DFT results

Crystal & Symmetry & Case & Functional & Remark & Result \\
\hline
AlGaSeSTe & Cc & - & DFT-r2SCAN & - & reflectance R at λ = 589 nm 21.51 %; refractive index n (λ = 589 nm) 2.730; extinction coefficient κ (λ = 589 nm) 0.000; refractive index n (λ = 193 nm) 2.094; extinction coefficient κ (λ = 193 nm) 1.960 \\
ZrW₂MoS₈ & Pmm2, no. 25 & - & GAM & - & reflectance R at λ = 589 nm 34.18 %; refractive index n (λ = 589 nm) 3.685; extinction coefficient κ (λ = 589 nm) 0.669; refractive index n (λ = 193 nm) 1.992; extinction coefficient κ (λ = 193 nm) 2.225 \\
K₂OsBr₆ (potassium hexabromoosmate(IV)) & Fm-3m, no. 225 & sulfur-on-bromine substitution, dopant: S, 16.7% & DFT-r2SCAN & - & reflectance R at λ = 589 nm 23.20 %; refractive index n (λ = 589 nm) 2.398; refractive index n (λ = 193 nm) 1.618; extinction coefficient κ (λ = 193 nm) 0.695 \\
BiSb₃SeTe₅ & Pm, no. 6 & - & rev-vdW-DF2 & - & reflectance R at λ = 589 nm 74.82 %; refractive index n (λ = 589 nm) 3.895; extinction coefficient κ (λ = 589 nm) 6.157; refractive index n (λ = 193 nm) 1.634; extinction coefficient κ (λ = 193 nm) 1.306 \\
Ba₇SrIr₂S₁₂ & R32, no. 155 & - & DFT-PBEsol & - & reflectance R at λ = 589 nm 26.48 %; refractive index n (λ = 589 nm) 3.078; extinction coefficient κ (λ = 589 nm) 0.341; refractive index n (λ = 193 nm) 1.878; extinction coefficient κ (λ = 193 nm) 1.615 \\
W₄Ta₇Mo₅ & P-43m, no. 215 & - & MS-PBEl & - & reflectance R at λ = 589 nm 54.27 %; refractive index n (λ = 589 nm) 3.174; extinction coefficient κ (λ = 589 nm) 3.216; extinction coefficient κ (λ = 193 nm) 3.495 \\
Zr2MoO6 & C2/m & - & DFT-PBEsol & - & reflectance R at λ = 589 nm 20.60 %; refractive index n (λ = 589 nm) 2.596; extinction coefficient κ (λ = 589 nm) 0.384; refractive index n (λ = 193 nm) 2.381; extinction coefficient κ (λ = 193 nm) 1.001 \\
KIn₂ClBr₂ & I4/mmm, no. 139 & strontium-on-potassium substitution, 1-in-5 replacement & DFT-PBEsol & - & reflectance R at λ = 589 nm 18.07 %; refractive index n (λ = 589 nm) 2.427; extinction coefficient κ (λ = 589 nm) 0.324; refractive index n (λ = 193 nm) 1.435; extinction coefficient κ (λ = 193 nm) 1.175 \\
Ni₃Ag₅Au₄In₄ & P-43m, no. 215 & - & DFT-PBEsol & - & reflectance R at λ = 589 nm 58.14 %; refractive index n (λ = 589 nm) 2.281; extinction coefficient κ (λ = 589 nm) 3.321 \\
TiNiCo₂Al₁₀ & I4/mmm, no. 139 & - & DFT-r2SCAN & - & reflectance R at λ = 589 nm 47.86 %; refractive index n (λ = 589 nm) 3.467; extinction coefficient κ (λ = 589 nm) 2.578; refractive index n (λ = 193 nm) 1.115; extinction coefficient κ (λ = 193 nm) 2.645 \\
CoIr₂Ni₃GeSi₅ & Pmm2, no. 25 & - & DFT-r2SCAN & - & reflectance R at λ = 589 nm 46.71 %; refractive index n (λ = 589 nm) 3.479; extinction coefficient κ (λ = 589 nm) 2.460; refractive index n (λ = 193 nm) 2.129; extinction coefficient κ (λ = 193 nm) 2.416 \\
Sn2Ge6Se6TeS & Imm2 & - & DFT-PBEsol & - & reflectance R at λ = 589 nm 71.75 %; refractive index n (λ = 589 nm) 4.421; extinction coefficient κ (λ = 589 nm) 5.763; refractive index n (λ = 193 nm) 1.266; extinction coefficient κ (λ = 193 nm) 1.910 \\
Pd₃AuCu₄Sn₄ & I4mm, no. 107 & - & DFT-PBEsol & - & reflectance R at λ = 589 nm 68.36 %; refractive index n (λ = 589 nm) 1.462; extinction coefficient κ (λ = 589 nm) 3.525; refractive index n (λ = 193 nm) 1.035; extinction coefficient κ (λ = 193 nm) 1.878 \\
Sn₂GeSi₂C & Cm, no. 8 & - & DFT-r2SCAN & - & reflectance R at λ = 589 nm 39.95 %; refractive index n (λ = 589 nm) 4.237; extinction coefficient κ (λ = 589 nm) 0.892; refractive index n (λ = 193 nm) 1.073; extinction coefficient κ (λ = 193 nm) 2.637 \\
TaNb₂Ge₂ & P4/mbm, no. 127 & - & DFT-PBEsol & - & reflectance R at λ = 589 nm 53.27 %; refractive index n (λ = 589 nm) 3.132; refractive index n (λ = 193 nm) 2.492; extinction coefficient κ (λ = 193 nm) 2.688 \\
HfTiN₂ & I4₁/amd, no. 141 & - & DFT-r2SCAN & - & reflectance R at λ = 589 nm 84.11 %; refractive index n (λ = 589 nm) 0.405; refractive index n (λ = 193 nm) 2.396; extinction coefficient κ (λ = 193 nm) 1.439 \\
ZrTi₃N₄H₄ & I4mm, no. 107 & - & DFT-r2SCAN & - & reflectance R at λ = 589 nm 34.90 %; refractive index n (λ = 589 nm) 3.802; extinction coefficient κ (λ = 589 nm) 0.549; refractive index n (λ = 193 nm) 2.229; extinction coefficient κ (λ = 193 nm) 1.785 \\
CsRbTc₂F₁₂ & R-3m, no. 166 & - & DFT-PBEsol & - & reflectance R at λ = 589 nm 8.075 %; refractive index n (λ = 589 nm) 1.794; extinction coefficient κ (λ = 589 nm) 0.001; refractive index n (λ = 193 nm) 1.516; extinction coefficient κ (λ = 193 nm) 0.009 \\
Ti3Nb3Pt2 & R32 & - & DFT-r2SCAN & - & reflectance R at λ = 589 nm 69.60 %; refractive index n (λ = 589 nm) 3.362; extinction coefficient κ (λ = 589 nm) 5.021; refractive index n (λ = 193 nm) 1.412; extinction coefficient κ (λ = 193 nm) 2.565 \\
C (carbon) & Fd-3m, no. 227 & substitutional nickel, 1-in-54 replacement & TASK & - & reflectance R at λ = 589 nm 16.87 %; refractive index n (λ = 589 nm) 2.394; extinction coefficient κ (λ = 589 nm) 0.008; refractive index n (λ = 193 nm) 2.753; extinction coefficient κ (λ = 193 nm) 0.202 \\
ZnPb₃Se₄ & Pm-3m, no. 221 & - & optB88-vdW & - & reflectance R at λ = 589 nm 51.43 %; refractive index n (λ = 589 nm) 4.540; extinction coefficient κ (λ = 589 nm) 2.588; refractive index n (λ = 193 nm) 0.990; extinction coefficient κ (λ = 193 nm) 1.479 \\
Nb₅Ru & Cmmm, no. 65 & - & DFT-r2SCAN & - & reflectance R at λ = 589 nm 67.51 %; extinction coefficient κ (λ = 589 nm) 4.713; refractive index n (λ = 193 nm) 0.988; extinction coefficient κ (λ = 193 nm) 2.927 \\
Ba₂SnTeS₆ & Pmn2₁, no. 31 & - & DFT-r2SCAN & - & reflectance R at λ = 589 nm 30.84 %; refractive index n (λ = 589 nm) 3.467; extinction coefficient κ (λ = 589 nm) 0.313; refractive index n (λ = 193 nm) 1.923; extinction coefficient κ (λ = 193 nm) 1.922 \\
HfWSi₂C₄ & P3m1, no. 156 & - & DFT-r2SCAN & - & reflectance R at λ = 589 nm 34.33 %; refractive index n (λ = 589 nm) 2.983; extinction coefficient κ (λ = 589 nm) 1.518; refractive index n (λ = 193 nm) 2.891; extinction coefficient κ (λ = 193 nm) 1.890 \\
Hf₂In₄Ga & P4/mbm, no. 127 & neutral gallium self-interstitial, simulation box of 28 atoms & r²SCAN-L & - & reflectance R at λ = 589 nm 58.21 %; extinction coefficient κ (λ = 589 nm) 3.651; refractive index n (λ = 193 nm) 0.768; extinction coefficient κ (λ = 193 nm) 2.516 \\
Pt₄CoCuAl₆ & I4/mmm, no. 139 & - & r²SCAN-L & - & reflectance R at λ = 589 nm 51.22 %; refractive index n (λ = 589 nm) 2.702; extinction coefficient κ (λ = 589 nm) 2.908; refractive index n (λ = 193 nm) 1.956; extinction coefficient κ (λ = 193 nm) 1.922 \\
Ba₂PbPdO₄ & I4/mmm, no. 139 & - & DFT-PBEsol & - & reflectance R at λ = 589 nm 39.98 %; refractive index n (λ = 589 nm) 3.497; extinction coefficient κ (λ = 589 nm) 1.755; refractive index n (λ = 193 nm) 1.857; extinction coefficient κ (λ = 193 nm) 0.934 \\
Zr₃Ir₂PdAl₃ & P-62m, no. 189 & - & DFT-r2SCAN & - & reflectance R at λ = 589 nm 56.88 %; refractive index n (λ = 589 nm) 3.922; extinction coefficient κ (λ = 589 nm) 3.486; refractive index n (λ = 193 nm) 1.298; extinction coefficient κ (λ = 193 nm) 2.313 \\
Se8Te3O & C2 & - & M06-2X & - & reflectance R at λ = 589 nm 30.10 %; refractive index n (λ = 589 nm) 3.431; extinction coefficient κ (λ = 589 nm) 0.000; refractive index n (λ = 193 nm) 1.869; extinction coefficient κ (λ = 193 nm) 3.611 \\
HfTaAl₄ & F-43m, no. 216 & scandium-on-hafnium substitution, 1-in-4 replacement & DFT-PBEsol & - & reflectance R at λ = 589 nm 56.74 %; refractive index n (λ = 589 nm) 4.136; extinction coefficient κ (λ = 589 nm) 3.444; refractive index n (λ = 193 nm) 1.333; extinction coefficient κ (λ = 193 nm) 2.768 \\
CaGe₂P₂ & C2/m, no. 12 & - & r²SCAN+rVV10 & - & reflectance R at λ = 589 nm 45.02 %; refractive index n (λ = 589 nm) 4.583; extinction coefficient κ (λ = 589 nm) 1.474; refractive index n (λ = 193 nm) 0.623; extinction coefficient κ (λ = 193 nm) 2.391 \\
D03 WTa₃ & Fm-3m, no. 225 & - & DFT (LDA) & doubtful & reflectance R at λ = 589 nm 50.35 %; refractive index n (λ = 589 nm) 3.137; extinction coefficient κ (λ = 589 nm) 2.856; extinction coefficient κ (λ = 193 nm) 3.191 \\